According to hybrid DFT (HSE06), an O vacancy with 2 of its neighboring O swapped for 2 N, near the a-HfO2/a-In2O3 interface (distance from interface 1 into the amorphous HfO2: 2.0 Å) (remark: one site in one model; a lower structure may be missing; a nearby site is lower; a lower state of another sort isn't counted; includes a wider rearrangement of the stack; an unsure charge correction; not checked against measurements) has a passivation reaction energy (negative if exothermic) exchanging atoms with N2 molecules and O2 molecules (Fermi level at mid-gap of amorphous In2O3) of 7.30 eV. At the DFT (r2SCAN) level, an O vacancy with 2 N in place of 2 O beside it near the interface of amorphous Al2O3 on amorphous InGaZnO4 (2.4 Å into the amorphous InGaZnO4 from interface 1) (remark: one site in one model; a nearby site is lower; a lower state of another sort isn't counted; a lower structure may be missing; the defect moves or rebonds away from this site; includes a wider rearrangement of the stack; not checked against measurements) shows a passivation reaction energy (negative if exothermic) exchanging atoms with N2 molecules and O2 molecules (Fermi level at mid-gap of amorphous InGaZnO4) of 5.07 eV.